First-principles data

Within DFT-LDA, a (11-20)-oriented Li4SrAs2 surface (R-3m) (8.7 Å film) is found to have a specific surface energy of 0.9 J m-2.

Within HSE06 hybrid DFT, the (100) surface of Be2SnGeP4 (I-4) (10.5 Å film) (remark: doubtful: it includes the strain energy of another functional's geometry) is found to have a specific surface energy of 1.1 J m-2.

The (100) surface of MgZn2Al2 (I4/mmm) (9.7 Å film) was studied in r2SCAN meta-GGA, where its specific surface energy equals 1.1 J m-2.

a (001)-oriented ScZrBi surface (P4/nmm) (7.9 Å film) was studied in r2SCAN+SOC, where its specific surface energy equals 0.7 J m-2.

Within HSE06 hybrid DFT, a (10-10)-oriented ScPd2Ga surface (P6_3/mmc) (7.4 Å film) (remark: doubtful: it includes the strain energy of another functional's geometry) is found to have a specific surface energy of 1.7 J m-2.

a (110)-oriented TiTa4Mn5 surface (P4/mmm) (4.3 Å film) was studied in r2SCAN meta-GGA (remark: doubtful), where its specific surface energy equals 2.6 J m-2.

Within r2SCAN meta-GGA, a (100)-oriented CoTi2Si2 surface (P4/mbm) (11.8 Å film) is found to have a specific surface energy of 2.4 J m-2.

a (110)-oriented ZrPd4Zn5 surface (P4/mmm) (6.5 Å film) was studied in r2SCAN+SOC (remark: doubtful: it includes the strain energy of another functional's geometry), where its specific surface energy equals 1.4 J m-2.

Within PET-OMat-S (machine-learned potential), a (001)-oriented Pd8AuZn2 surface (C2/m) (17.8 Å film) is found to have a specific surface energy of 1.5 J m-2.

a (100)-oriented CaTl2Br4 surface (C2/m) (6.1 Å film) was studied in DFT (PBEsol), where its specific surface energy equals 0.1 J m-2.

Within r2SCAN+D3(BJ), a (001)-oriented Ra2GeO4 surface (I4/mmm) (13.3 Å film) is found to have a specific surface energy of 0.4 J m-2.

a (100)-oriented ordered Ga0.2Al0.8N surface (I-4) (7.0 Å film) was studied in rev-vdW-DF2 (remark: doubtful: it includes the strain energy of another functional's geometry), where its specific surface energy equals 4.2 J m-2.

Within r2SCAN meta-GGA, the (100) surface of Zn5Se2Te3 (Imm2) (6.3 Å film) is found to have a specific surface energy of 0.4 J m-2.

Within DFT (PBEsol), the (100) surface of Co3Ga (I4/mmm) (5.4 Å film) is found to have a specific surface energy of 2.4 J m-2.

When the (001) surface of NaCl (Fm-3m) is measured, the surface energy is 0.3 J/m² ((001) face, extrapolated to 0 K, cleavage or contact angle). The (001) surface of rock-salt NaCl (Fm-3m) (5.6 Å film) was studied in PBEsol+D3(BJ), where its specific surface energy equals 0.3 J m-2.

a (010)-oriented AgTlS surface (Pnma) (4.3 Å film) was studied in DFT (PBEsol), where its specific surface energy equals 0.3 J m-2.

a (010)-oriented Rh5Sn surface (Cmmm) (17.4 Å film) was studied in r2SCAN meta-GGA, where its specific surface energy equals 2.6 J m-2.

Within HSEsol, the (001) surface plane of zinc diarsenide (ZnAs2) (P4_32_12) (9.7 Å film) (remark: doubtful: it includes the strain energy of another functional's geometry) is found to have a specific surface energy of 0.4 J m-2.

a (110)-oriented ScZrRu2 surface (Fm-3m) (9.0 Å film) was studied in WC (remark: doubtful: it includes the strain energy of another functional's geometry), where its specific surface energy equals 2.4 J m-2.

Within DFT (PBEsol), a (100)-oriented SrZnOTe surface (Cmc2_1) (4.2 Å film) is found to have a specific surface energy of 0.5 J m-2.

The (100) surface of HfTaAg (P4/nmm) (13.5 Å film) was studied in r2SCAN meta-GGA, where its specific surface energy equals 2.1 J m-2.

Within r2SCAN+SOC, the (110) surface of Ta8Au (I4/mmm) (13.6 Å film) (remark: doubtful: it includes the strain energy of another functional's geometry) is found to have a specific surface energy of 3.0 J m-2.

Within HSE06 hybrid DFT, a (11-20)-oriented BaZn2Al surface (R3m) (8.7 Å film) (remark: doubtful: it includes the strain energy of another functional's geometry) is found to have a specific surface energy of 0.6 J m-2.

Within DFT-LDA, a (100)-oriented NbVO5 surface (P4/nmm) (16.9 Å film) (remark: doubtful: it includes the strain energy of another functional's geometry) is found to have a specific surface energy of 0.9 J m-2.

Within r2SCAN+SOC, a (110)-oriented WIr2In surface (P4/mmm) (12.1 Å film) is found to have a specific surface energy of 2.2 J m-2.

Within r2SCAN meta-GGA, a (100)-oriented SrCaSb surface (I4/mmm) (9.7 Å film) is found to have a specific surface energy of 0.7 J m-2.

Within DFT (PBEsol), a (10-10)-oriented Ti5Ru surface (P6_3/mmc) (14.1 Å film) is found to have a specific surface energy of 1.8 J m-2.

a (11-20)-oriented Y2SbTe surface (R-3m) (4.3 Å film) was studied in PET-OMat-S (machine-learned potential), where its specific surface energy equals 0.8 J m-2.

The (110) surface plane of lithium aluminum selenide (LiAlSe2) (I-42d) (4.1 Å film) was studied in HSEsol (remark: doubtful: it includes the strain energy of another functional's geometry), where its specific surface energy equals 0.3 J m-2.

a (100)-oriented Ti7Rh surface (Immm) (4.6 Å film) was studied in vdW-DF2 (remark: doubtful: it includes the strain energy of another functional's geometry), where its specific surface energy equals 1.8 J m-2.

Within HSE06 hybrid DFT, a (110)-oriented ordered Hf0.5Zr2.5Ru2 surface (P4/mmm) (4.6 Å film) (remark: doubtful: it includes the strain energy of another functional's geometry) is found to have a specific surface energy of 2.0 J m-2.

a (100)-oriented AuAg2Sn surface (I-4m2) (6.5 Å film) was studied in HISS (remark: doubtful: it includes the strain energy of another functional's geometry), where its specific surface energy equals 0.8 J m-2.